CaPd2Bi2 (P4/nmm): calculated and measured properties

Band gap: calculated: r²SCAN 0.00 eV | experiment: 0 eV (CaBe2Ge2 type, a metal, no gap)